Calculated properties

Within rev-vdW-DF2, CH3N adsorbed on Mo/N-terminated β-Mo2N(001) (remark: this method missed its lab check) is found to have a formation energy (against CH4(g), NH3(g) and H2(g)) of 0.05 eV.
Within transition-state theory on HSE06-D3(BJ)//r2SCAN+rVV10, the reaction SiHCl3(g) → SiCl3* + H* (dissociative adsorption) at the two atoms of one dimer (bare Ge and bare Ge) on clean Ge(001)-2x1 (2.56 nm² cell) (remark: r2SCAN+rVV10 missed its lab check on barriers) is found to have a log10 of the rate of crossing the barrier in s⁻¹ (from the gas at 1 Torr, per free site, 300 °C) of 0.7, a log10 of the rate of crossing the barrier in s⁻¹ (from the gas at 1 Torr, per free site, 400 °C) of 0.8, a log10 of the rate of crossing the barrier in s⁻¹ (from the gas at 1 Torr, per free site, 500 °C) of 0.9, a log10 of the rate constant of crossing the barrier in s⁻¹ (from the adsorbed state, 300 °C) of 6.4, a log10 of the rate constant of crossing the barrier in s⁻¹ (from the adsorbed state, 400 °C) of 7.2 and a log10 of the rate constant of crossing the barrier in s⁻¹ (from the adsorbed state, 500 °C) of 7.8.